Simulation summary

We ran r2SCAN+rVV10 on an F atom (in F5Mo; bonded to Mo, and to Zn of the surface; F-Mo 1.98 Å, F-surface Zn 2.13 Å) of reacted MoF6 (split into F5MoO (with O from the slab, on Zn) and F (on Zn)) on fluorinated ZnO(10-10) surface of wurtzite, 11.9 F per nm² (at a coverage of 0.75/nm²) (remark: the surface is metastable, as it has a lower form; other products may be lower) and found that its height relative to the topmost heavy atom of the surface before adsorption is -0.6 Å.

When the band of the bend of OH bonded to In and Zn (the lower in wavenumber of 2 such; one mode per cell) at the reacting site before the step O-H* + AlMe3 → O-AlMe2* + CH4 on amorphous InGaZnO4 with 6.9 OH per nm² (1.2 nm² cell) is calculated with DFT (PBEsol) (remark: not checked against measurements; one small patch, and a learned potential made the glass; less sure, as it couples to atoms that were held; rough, from few k-points), the IR intensity per cell summed over both in-plane directions is 60 km/mol.